First-principles data

We ran AM05 on In4AuCu3AgPd3 (P3m1) (remark: doubtful: it includes the strain energy of another functional's geometry) and found that its mixing enthalpy with respect to P3m1 Pd3AgCu4In4 and P3m1 Pd3AgAu4In4 is -2.343 meV/atom.